Calculated properties

formula  case  functional  H-F distance at the transition state (a bond that the reaction forms) [Å]  W-N distance at the transition state (a bond that the reaction forms) [Å]  N-H distance at the transition state (a bond that the reaction breaks) [Å]  W-F distance at the transition state (a bond that the reaction breaks) [Å]  lower bound on the transition state's imaginary frequency [cm-1]
TiN(111), with a full layer of NH in the places of the next N  reaction N-H* + WF6 → N-WF5* + HF (first ligand exchange), 0.93 nm² cell  r2SCAN+rVV10  1.00  1.98  1.51  2.83  80